Relaxed structures from a DFT study of Ru(EtCp)2 adsorbed on hydroxylated monoclinic HfO2(-111), with 2.3 terminal OH and 2.3 bridging OH per nm²

They can include metastable forms and reference structures, such as a clean host or a free molecule. Learned potentials proposed many of the starting structures, and made any amorphous part.

A slab (C14H30Hf36O78Ru), relaxed in r2SCAN+rVV10 with the first 45 atoms held:
159
Lattice="11.8704 0 0 -4.9449 11.0328 0 0 0 35" pbc="T T F"
H 5.751 0.775 5.004
H 0.148 4.439 5
H 6.411 8.122 5.001
O 6.536 0.742 5.556
O 0.933 4.409 5.553
O 7.196 8.091 5.554
H 7.313 2.317 5.789
H 1.708 5.995 5.787
H -3.897 9.674 5.787
O 7.827 3.063 6.194
O 2.221 6.74 6.193
O -3.384 10.418 6.194
O 10.59 0.437 6.717
O 4.985 4.115 6.717
O -0.62 7.793 6.717
O 4.18 0.523 6.891
O -1.425 4.201 6.891
O 4.84 7.878 6.891
O 1.743 1.992 7.309
Hf 9.5 2.307 7.263
O 8.008 5.67 7.308
Hf 3.895 5.984 7.263
O 2.403 9.348 7.307
Hf -1.71 9.662 7.263
Hf 6.26 0.164 7.485
O 8.253 0.694 7.528
Hf 3.756 2.563 7.468
Hf 0.655 3.841 7.484
O 2.648 4.372 7.528
Hf -1.849 6.241 7.467
Hf 6.92 7.519 7.484
O -2.957 8.05 7.527
Hf 4.416 9.918 7.467
Hf 0.508 0.409 7.787
Hf 6.774 4.087 7.787
Hf 1.168 7.764 7.787
O 5.817 2.115 8.188
O 0.213 5.793 8.187
O 6.478 9.47 8.187
O -0.555 2.245 8.378
O 5.71 5.923 8.378
O 0.104 9.6 8.378
O 8.502 3.201 8.729
O 2.897 6.879 8.728
O -2.708 10.556 8.728
O 3.698 2.767 9.434
O -1.906 6.445 9.436
O 4.36 10.12 9.434
O 6.613 0.148 9.787
O 1.008 3.825 9.787
O 7.274 7.505 9.79
O 0.205 0.296 9.938
O 6.47 3.981 9.94
O 0.864 7.653 9.938
Hf 5.49 1.977 10.295
Hf -0.115 5.656 10.297
Hf 6.152 9.331 10.296
Hf -0.267 2.275 10.545
Hf 0.39 9.631 10.541
O 4.222 0.412 10.614
O -1.379 4.091 10.62
Hf 5.996 5.958 10.562
O 4.884 7.768 10.615
O 9.626 1.683 10.676
Hf 8.51 3.5 10.75
O 4.022 5.356 10.683
O -1.587 9.035 10.677
Hf 2.91 7.168 10.752
Hf -2.701 10.846 10.753
Hf 8.364 0.122 10.981
Hf 2.755 3.792 10.985
Hf -2.851 7.473 10.991
O 2.429 9.146 11.35
O 1.77 1.788 11.354
O 8.033 5.476 11.355
O 7.235 1.958 11.499
O 1.633 5.627 11.505
O -3.979 9.302 11.516
O 4.549 3 11.846
O -1.054 6.684 11.852
O 5.217 10.357 11.85
O -0.277 2.529 12.575
O 5.987 6.232 12.597
O 0.376 9.893 12.571
O 8.803 3.528 12.915
O 3.205 7.197 12.931
O -2.408 10.874 12.924
O 2.417 3.647 13.078
O -3.173 7.338 13.092
O 3.078 11.03 13.064
Hf 1.471 1.677 13.512
Hf 7.734 5.358 13.51
Hf 2.127 9.036 13.487
O -0.005 5.067 13.739
O 5.597 1.386 13.752
Hf 7.589 1.929 13.794
Hf 4.491 3.206 13.809
Hf 1.993 5.596 13.799
Hf -1.105 6.884 13.818
O 6.257 8.746 13.817
Hf -3.621 9.275 13.821
Hf 5.156 10.581 13.811
O 0.25 0.091 14.016
Hf -1.259 3.47 14.028
O 6.508 3.766 14.002
O 0.91 7.447 14.002
Hf -0.602 10.82 14.035
Hf 4.989 7.14 14.091
O 9.66 1.58 14.395
O 4.067 5.22 14.374
O -1.538 8.924 14.415
O 3.91 9.06 14.51
O 3.26 1.657 14.578
O -2.336 5.336 14.574
O 0.408 2.704 15.103
O 6.726 6.361 15.1
O 1.083 10.067 15.102
H 0.938 3.451 15.496
H 7.245 7.1 15.507
H 1.599 10.835 15.474
O 7.329 1.307 15.728
O 1.717 4.957 15.708
O -3.853 8.675 15.766
H 8.148 1.24 16.227
H -3.016 8.605 16.235
H 2.482 4.997 16.292
H 5.182 7.848 16.42
H 0.048 7.922 16.553
H 4.92 10.178 16.628
H 10.694 0.731 16.661
H 2.675 8.882 16.652
H -0.035 6.19 16.93
C 4.323 7.362 16.877
C 3.04 7.974 17.105
H 6.56 10.316 17.25
C 5.597 10.826 17.2
C -0.124 7.194 17.351
H 5.231 5.487 17.707
C 4.395 6.169 17.673
H -1.137 7.331 17.736
C 2.313 7.159 18.025
C 3.153 6.048 18.369
H 8.934 0.461 18.486
C 0.904 7.399 18.473
C 9.943 0.048 18.583
H 0.818 8.423 18.848
H 2.881 5.25 19.044
Ru 4.164 7.91 18.953
H 10.539 0.817 19.09
H 6.902 8.855 19.133
H 0.682 6.737 19.314
C 4.933 9.876 19.472
C 5.963 8.895 19.665
C 3.864 9.538 20.365
H 2.938 10.086 20.462
C 5.528 7.968 20.658
H 6.083 7.112 21.012
C 4.226 8.363 21.09
H 3.626 7.863 21.834

A slab (C14H30Hf36O78Ru), relaxed in r2SCAN+rVV10 with the first 45 atoms held:
159
Lattice="11.8704 0 0 -4.9449 11.0328 0 0 0 35" pbc="T T F"
H 5.751 0.775 5.004
H 0.148 4.439 5
H 6.411 8.122 5.001
O 6.536 0.742 5.556
O 0.933 4.409 5.553
O 7.196 8.091 5.554
H 7.313 2.317 5.789
H 1.708 5.995 5.787
H -3.897 9.674 5.787
O 7.827 3.063 6.194
O 2.221 6.74 6.193
O -3.384 10.418 6.194
O 10.59 0.437 6.717
O 4.985 4.115 6.717
O -0.62 7.793 6.717
O 4.18 0.523 6.891
O -1.425 4.201 6.891
O 4.84 7.878 6.891
O 1.743 1.992 7.309
Hf 9.5 2.307 7.263
O 8.008 5.67 7.308
Hf 3.895 5.984 7.263
O 2.403 9.348 7.307
Hf -1.71 9.662 7.263
Hf 6.26 0.164 7.485
O 8.253 0.694 7.528
Hf 3.756 2.563 7.468
Hf 0.655 3.841 7.484
O 2.648 4.372 7.528
Hf -1.849 6.241 7.467
Hf 6.92 7.519 7.484
O -2.957 8.05 7.527
Hf 4.416 9.918 7.467
Hf 0.508 0.409 7.787
Hf 6.774 4.087 7.787
Hf 1.168 7.764 7.787
O 5.817 2.115 8.188
O 0.213 5.793 8.187
O 6.478 9.47 8.187
O -0.555 2.245 8.378
O 5.71 5.923 8.378
O 0.104 9.6 8.378
O 8.502 3.201 8.729
O 2.897 6.879 8.728
O -2.708 10.556 8.728
O 3.699 2.763 9.435
O -1.908 6.443 9.433
O 4.359 10.119 9.435
O 6.613 0.149 9.791
O 1.009 3.823 9.787
O 7.274 7.503 9.787
O 0.206 0.297 9.939
O 6.471 3.975 9.937
O 0.864 7.66 9.94
Hf 5.493 1.975 10.294
Hf -0.113 5.655 10.293
Hf 6.153 9.332 10.295
Hf -0.268 2.275 10.542
Hf 5.997 5.952 10.546
O 4.224 0.413 10.616
O -1.381 4.09 10.614
O 4.887 7.768 10.622
Hf 0.388 9.637 10.573
O 9.624 1.68 10.675
O 4.021 5.359 10.674
Hf 2.904 7.176 10.749
O -1.584 9.034 10.685
Hf 8.511 3.494 10.752
Hf -2.693 10.847 10.756
Hf 8.36 0.119 10.986
Hf 2.757 3.799 10.981
Hf -2.85 7.469 10.984
O 1.773 1.788 11.356
O 8.035 5.467 11.355
O 2.426 9.152 11.357
O 7.234 1.95 11.512
O 1.63 5.636 11.494
O -3.971 9.306 11.508
O 4.561 3.005 11.845
O -1.057 6.679 11.84
O 5.215 10.362 11.844
O -0.279 2.535 12.57
O 5.985 6.2 12.578
O 0.376 9.917 12.611
O 8.805 3.521 12.923
O 3.201 7.198 12.917
O -2.393 10.868 12.943
O 2.421 3.679 13.063
O -3.187 7.324 13.078
O 3.094 11.017 13.084
Hf 1.467 1.677 13.499
Hf 7.737 5.355 13.514
Hf 2.127 9.034 13.503
O -0.006 5.064 13.738
O 6.263 8.741 13.738
O 5.609 1.394 13.819
Hf 7.6 1.923 13.811
Hf 4.5 3.227 13.802
Hf 1.985 5.606 13.797
Hf -1.111 6.883 13.802
Hf -3.608 9.272 13.797
Hf 5.163 10.559 13.805
O 0.251 0.084 14.014
Hf -1.255 3.467 14.032
O 6.519 3.769 14.02
Hf 5.007 7.146 14.032
O 0.902 7.445 13.995
Hf -0.609 10.845 14.127
O 9.685 1.564 14.401
O 4.056 5.25 14.412
O -1.543 8.886 14.39
O 3.257 1.709 14.492
O -2.341 5.337 14.578
O 3.931 9.015 14.568
O 0.421 2.713 15.097
O 6.678 6.385 15.102
O 1.138 10.035 15.101
H 0.944 3.465 15.484
H 7.197 7.141 15.491
H 1.677 10.762 15.495
O 1.703 5.014 15.733
O 7.97 8.652 15.729
O 7.414 1.327 15.76
H 8.266 1.273 16.202
H -3.095 8.564 16.246
H 2.511 4.973 16.251
H 4.418 3.939 16.683
H -1.002 9.799 16.651
H 5.657 0.887 16.922
C -1.278 10.826 16.855
C 2.342 0.279 17.146
C 4.585 0.888 17.061
H -3.516 10.741 17.077
C 3.828 2.038 17.448
C 2.452 1.653 17.502
C 4.405 3.403 17.648
H 1.623 2.297 17.752
H 5.458 3.301 17.927
H 1.365 9.752 18.076
H 2.62 4.408 18.392
C 3.665 4.253 18.673
H 4.132 5.233 18.776
Ru 3.603 0.436 18.925
H 2.885 9.309 18.864
C 1.814 9.444 19.022
H 1.397 8.47 19.287
H 3.671 3.759 19.647
H 6.985 0.39 19.849
H -0.904 8.788 19.983
C 1.556 10.478 20.113
C -0.979 9.818 20.298
C 0.108 10.75 20.379
H -3.167 10.043 20.718
C -2.182 10.483 20.684
C 4.501 0.962 20.826
C 3.093 0.801 21.009
H 5.066 1.867 20.995
H 2.025 10.145 21.047
H 2.402 1.561 21.34
